Computed values

Task: estimate the r2SCAN result for Co1 Ru1 W2 (P4/mmm, tetragonal).
Answer: D_calc 15.79 g/cm³, mean nearest-neighbour distance 2.687 Å, cell parameter a 3.845 Å, lattice parameter c 3.753 Å and average distance from the Co site to its 12 nearest neighbors 2.697 Å

Q: What does r2SCAN give for Pb1 Se2 Zn1 (P4/mmm, tetragonal)?
A: The D_calc is 7.806 g/cm³, the mean nearest-neighbour distance is 2.845 Å, the cell parameter a is 3.807 Å, the lattice parameter c is 12.64 Å and the average distance from the Zn site to its 10 nearest neighbors is 2.978 Å.

Task: estimate the PBEsol result for Mg5 S1 Se4 Sn1 Te1 (Cm, monoclinic).
Answer: D_calc 4.532 g/cm³, mean nearest-neighbour distance 2.701 Å, cell parameter a 17.19 Å, b lattice parameter 3.950 Å, lattice parameter c 7.939 Å and lattice angle β of the conventional cell 103.3 degrees

Q: What does r2SCAN give for Ba3 Ca1 Ru2 S9 (P-3m1, trigonal)?
A: The D_calc is 4.468 g/cm³, the mean nearest-neighbour distance is 2.570 Å, the cell parameter a is 6.958 Å, the lattice parameter c is 8.357 Å and the mean first-shell distance ⟨R⟩ for the S site is 2.337 Å.